formula, system, functional, remark, adsorption energy (negative if bound) [eV]
ethyl thiol on an unpassivated ruthenium (10-10) surface, "coverage 1.09 per nm², intact", rev-vdW-DF2, "the same calculation in r2SCAN+rVV10 missed its lab check; at best metastable, as a reacted form is lower in r2SCAN+rVV10", -1.96